First-principles data

WC predicts that CsCu2F3 in Cmcm (remark: without LO-TO splitting) has a top zone-centre optical mode of 468 cm-1. PET-MAD-S 1.6 (machine-learned potential) predicts that Ga$_2$CS in R$\bar{3}$m (remark: without LO-TO splitting) has a top zone-centre optical mode of 479 cm-1. PET-OMat-S (machine-learned potential) predicts that Ga2AlBi3 in P63mc (remark: without LO-TO splitting) has a top zone-centre optical mode of 266 cm-1. DFT-LDA predicts that In2PSb in P-4m2 (+2.4% shear strain between [100] and [001]) (remark: without LO-TO splitting) has a top zone-centre optical mode of 288 cm-1. DFT (PBEsol) predicts that Sn$_2$ZrTiO$_6$ (tin zirconium titanium oxide) in P4/mmm (remark: without LO-TO splitting) has a top zone-centre optical mode of 757 cm-1. PET-OMAD-S (machine-learned potential) gives HfO2 in P42/nmc (+2% uniaxial strain along [001], other dimensions held) (remark: without LO-TO splitting) a top zone-centre optical mode of 654 cm-1. Measurements on unstrained HfO2 (monoclinic, P21/c) find a highest zone-centre phonon of 774 cm⁻¹ (highest Raman-active mode, Raman spectroscopy). PET-OMat-S (machine-learned potential) gives WGe$_2$O$_6$ in C222 (remark: without LO-TO splitting) a top zone-centre optical mode of 1032 cm-1. PET-MAD-S 1.6 (machine-learned potential) predicts that MoRe$_3$S$_4$Te$_4$ in R3m (remark: without LO-TO splitting) has a top zone-centre optical mode of 391 cm-1.